Simulation summary

We ran SCAN on ordered Hf0.5Zr0.5Br4 (space group P2) (remark: doubtful: it includes the strain energy of another functional's geometry) and found that its ZrBr4–HfBr4 mixing energy (P2/c endmembers as reference) is -0.049 meV atom⁻¹.